First-principles data

Compound; Case; Theory; Remark; E_vac − E_VBM [eV]
WMoS3Se; 2D sheet; r2SCAN+rVV10; doubtful; 6.06